r2SCAN gives the (01-18) surface plane of Hf2 N4 Sc1 Sr1 in R-3m, no. 166 a surface energy of 1.19 J/m².
r2SCAN gives the (101) surface plane of Al2 Co1 Fe1 in I4/mmm, no. 139 a surface energy of 2.34 J/m².
r2SCAN gives the (100) surface plane of Ag1 O12 Sr4 Ta3 in P2_1/c, no. 14 (remark: perhaps lowered by a distortion) a surface energy of 0.77 J/m².
r2SCAN predicts that the (101) surface plane of Cu1 Gd1 Hg10 S8 Se4 in P1, no. 1 has a surface energy of 0.28 J/m².
r²SCAN+rVV10 gives the (101) surface plane of Cu1 Li3 O3 in P4_2/mnm, no. 136 a surface energy of 0.85 J/m².
r2SCAN predicts that the (21-30) surface plane of In1 Zr2 in P6_3/mmc, no. 194 has a surface energy of 1.65 J/m².
r²SCAN+rVV10 gives the (101) surface plane of K2NiF4-type Ca2GeO4 in I4/mmm, no. 139 a surface energy of 1.46 J/m².
r2SCAN predicts that the (021) surface plane of Co2 Sc1 Si2 Ti1 in Pmn2_1, no. 31 has a surface energy of 2.15 J/m².
r²SCAN+rVV10 gives the (132) surface plane of In1 Sb1 Te2 Zn2 in Imm2, no. 44 a surface energy of 0.48 J/m².
r2SCAN gives the (110) surface of MgWO4 in P-43m a surface energy of 0.80 J/m².
r2SCAN predicts that the (100) surface plane of perovskite CdSnO3 has a surface energy of 1.37 J/m².
r2SCAN predicts that the (11-1) surface of Ti2GeSi3 in C2 has a surface energy of 1.69 J/m².